CsUO3Cl (P21/m) | r2SCAN | conduction-band effective mass: 22.00 m_0
tetragonal AgGaSnS<sub>4</sub> (I-4) | r2SCAN+rVV10 | closest Ga–S contact distance: 2.28 Å | closest Sn–S contact distance: 2.41 Å | closest Ag–S contact distance: 2.53 Å
triclinic NH<sub>4</sub>ZnBP<sub>2</sub>O<sub>8</sub> (P-1) | r2SCAN shifted to the HSE06 gap | index of refraction at 589 nm along a principal axis tilted 31° from a: 1.56 | principal refractive index at 589 nm (axis inclined 55° to c): 1.56 | refractive index n at 25° from [010] (λ = 589 nm): 1.57
cubic Mg<sub>2</sub>NiPd (Fm-3m) | r2SCAN | number of 3d electrons per nickel atom in filled states: 9.1 | band center ε_3d − E<sub>F</sub> of occupied Ni states: -1.55 eV | number of 4d electrons per palladium atom in filled states: 9.6 | band center ε_4d − E<sub>F</sub> of occupied Pd states: -3.53 eV
hexagonal Rb<sub>3</sub>Mo<sub>2</sub>Cl<sub>9</sub> (P6<sub>3</sub>/mmc) | r2SCAN+U+rVV10 | magnetic moment per atom: 0.00 μ_B/atom
tetragonal Zr<sub>4</sub>RuCu (P4/mmm) | r2SCAN | elastic shear modulus: 56.4 GPa | Young's modulus E: 147 GPa | Poisson's ratio ν: 0.31 | mass per unit volume: 7.60 g/cm3 | bulk modulus −V(∂P/∂V): 126 GPa | A<sub>U</sub>: 0.25
Ti2Co2Ni (Cmcm) | r2SCAN | V<sub>zz</sub>(Ni): 2.68 ×10²¹ V/m² | EFG asymmetry (Ni): 0.77 | Ni quadrupolar coupling constant C<sub>Q</sub> (absolute value): 10.5 MHz | position of the highest-frequency peak in the nickel NQR spectrum: 5.75 MHz
monoclinic Ba<sub>3</sub>Pd<sub>4</sub>Al<sub>7</sub> (C2/m) | r2SCAN | free-carrier plasma frequency: 3.23 eV | root-mean-square Fermi velocity: 4.31 ×10⁵ m/s | ρλ: 22.2 ×10⁻¹⁶ Ω m² | minimum plasma energy ħω_p: 2.03 eV | Drude plasma energy (maximum over directions): 4.29 eV | product of bulk resistivity and mean free path (ρ<sub>0λ</sub>) along the optimal axis: 13.3 ×10⁻¹⁶ Ω m²
monoclinic C<sub>3</sub>H<sub>6</sub>S<sub>4</sub> (P2<sub>1</sub>/c) | r2SCAN+rVV10 shifted to the HSE06 gap | direct-transition absorption onset at α = 1 × 10⁴ cm⁻¹: 3.99 eV | calculated offset of the absorption onset above the band gap: 0.12 eV | direct-transition absorption onset at α = 10 × 10⁴ cm⁻¹: 4.33 eV | linear absorption coefficient (direct transitions, 589 nm): 0.00 per μm | ideal solar conversion efficiency of a 0.5 micron thick PV cell without phonon-assisted absorption: 0.0 %
rhombohedral CeZnF<sub>6</sub> (R-3) | r2SCAN shifted to the HSE06 gap | ordinary-ray index of refraction at a wavelength of 589 nm: 1.58 | refractive index at 589 nm for light polarized along c: 1.60
monoclinic C<sub>15</sub>H<sub>10</sub>CdO<sub>6</sub> (P2/c) | r2SCAN+rVV10 | band gap pressure coefficient: -231 meV/GPa | calculated volumetric deformation potential of the energy gap: 3.55 eV | calculated a<sub>V</sub> (lowest direct gap): 3.55 eV | bulk modulus −V(∂P/∂V): 15.4 GPa
tetragonal Pd<sub>6</sub>Pt<sub>2</sub>Al (P4<sub>2</sub>/mnm) | r2SCAN | mean interband ε″ (800–2500 nm): 49